Rh₅Fe (space group P4/mmm) | optB88-vdW (remark: not the ground state) | net magnetic moment 0.41 μB/atom
nickel (Ni), +1.5% strain applied along the [111] axis | vdW-DF-cx | net magnetic moment 0.62 μB/atom; vs measured: unstrained Ni (fcc, Fm-3m): saturation moment per atom 0.6 μB
Rh₅PtNi₄ (space group P3m1), -1.2% strain applied along the [0001] axis | r2SCAN | net magnetic moment 0.67 μB/atom
MnNF (space group Pmn21), at 4 GPa | r2SCAN | net magnetic moment 0.00 μB/atom
Ta₃Co₇FeAl (space group P3m1) | r2SCAN | net magnetic moment 1.14 μB/atom
Ba₂RuFeSe₆ (space group Fm3̄m) | HSE06 | net magnetic moment 0.80 μB/atom
FeAl₅ (space group P6̄2m) | HSEsol | net magnetic moment 0.29 μB/atom
Sr2MnGe2OS6 (space group P-421m), spins alternating (100) planes | EV93 | net magnetic moment 0.00 μB/atom
MgTiFe₄ (space group F4̄3m) | r²SCAN+rVV10 (remark: doubtful) | net magnetic moment 1.24 μB/atom
Ti₄CoCu₈Al₃ (space group P4/mmm), under 8 GPa | HLE17 | net magnetic moment 0.43 μB/atom
MoPt3 (space group Pm-3m), -1.5% biaxial strain in the (001) plane | HSE06 | net magnetic moment 0.55 μB/atom
Ni₈N (space group Fm3̄m), AFM, alternating (111) planes | PBEsol | net magnetic moment 0.00 μB/atom
PuRu2Si2 (space group Fmmm) | PBEsol (remark: not the ground state) | net magnetic moment 0.00 μB/atom
CrMnAs₂ (space group Pmn2₁), -0.5% (100) biaxial strain | PBEsol | net magnetic moment 0.75 μB/atom
CrFe₂Ni₉ (space group P4/mmm) | PBEsol+SOC | net magnetic moment 1.00 μB/atom
Ca3HfTiMnO9 (space group P3m1) | PBEsol+SOC | net magnetic moment 0.20 μB/atom
manganese aluminum (MnAl) (space group P4/mmm), -0.75% strain applied along the [001] axis | MS-PBEl | net magnetic moment 1.26 μB/atom
vanadium ditelluride (VTe₂) (space group P6̄m2) | rev-vdW-DF2 | net magnetic moment 0.30 μB/atom
Ti₄Co₅Al (space group P4/mmm) | PBEsol | net magnetic moment 0.18 μB/atom
SrMnWO₆ (space group P312) | DSH | net magnetic moment 0.33 μB/atom
CrFe5Ni (space group R3m) | r2SCAN (remark: doubtful) | net magnetic moment 1.84 μB/atom
SmRuGe (space group P4/nmm) | PBEsol | net magnetic moment 2.00 μB/atom
MnCr₂GeSe₆ (space group R3) | TM | net magnetic moment 0.93 μB/atom
HfTiMn2Cu8Ga4 (space group I4/mmm) | OFR2 | net magnetic moment 0.51 μB/atom
V₂Sn₃Se₁₀ (space group P3̄m1), under 8 GPa | r²SCAN+D3(BJ) | net magnetic moment 0.16 μB/atom
CrCo₂Ge (space group P4/mmm), -0.8% (110) biaxial strain | PBEsol | net magnetic moment 1.00 μB/atom
NiPt (space group Amm2) | TASK | net magnetic moment 0.65 μB/atom; vs measured: NiPt (disordered, Fm-3m): saturation moment per atom 0.25 μB (disordered, vibrating sample magnetometer)
copper(I) hexafluoroantimonate (CuSbF₆) (space group Fm3̄m) | HSE06 | net magnetic moment 0.00 μB/atom
Y2CrAlO6 (space group P4/mmm) | r2SCAN (remark: not the ground state) | net magnetic moment 0.30 μB/atom
SrMnIrAs₂ (space group F222), -0.8% strain applied along the [001] axis | optPBE-vdW | net magnetic moment 0.00 μB/atom
SmPdGe (space group Cmcm), in the SmAuGe lattice | PBEsol | net magnetic moment 0.00 μB/atom
VSeTe (space group P3̄m1), in the MoSeTe lattice | rev-vdW-DF2 | net magnetic moment 0.30 μB/atom